Simulation summary

## Hf2NiGe2PS (P4/nmm)
r²SCAN results
bulk modulus: 145 GPa

## Mn₁₅FeV₄N₂₀ (No. 83)
r²SCAN results
bulk modulus: 218 GPa

## Cs₂SrO₂ (No. 166)
r²SCAN results
bulk modulus: 17 GPa

## FeCo₄Ga₅ (No. 123)
r²SCAN results
bulk modulus: 162 GPa

## VIr₄Zn₃ (No. 59)
r²SCAN results
bulk modulus: 249 GPa

## Mn2O2(SeO3) (P-1)
r2SCAN+U+rVV10 results
bulk modulus: 53 GPa

## ScNiGe (No. 62)
r²SCAN results
bulk modulus: 133 GPa

## LiZn₂AlS₄ (No. 31)
r²SCAN results
bulk modulus: 62 GPa

## NaLaMgTeO₆ (No. 4)
r²SCAN results
bulk modulus: 129 GPa

## Ta₃W₅Mo₄ (No. 12)
r²SCAN results
bulk modulus: 277 GPa

## Hf₅Sn₂B₈ (No. 187)
r²SCAN results
bulk modulus: 163 GPa

## Hf₁₀Ta₂Be₄HgSi₈Te₄ (No. 12)
r2SCAN+rVV10 results
bulk modulus: 53 GPa